Calculated properties

intermetallic LaAu2Zn2 [I4/mmm, tetragonal] (uniaxial strain ∥ [001]: +0.5%) was studied in DFT-HSE06, where its lowest q = 0 optical phonon frequency ν_opt (minus sign if imaginary) equals 57.60 cm-1.

K2Na2HfTe4 (potassium sodium hafnium telluride) [C222, orthorhombic] was studied in GW (G0W0@r2SCAN), where its calculated minimum direct energy gap equals 3.606 eV.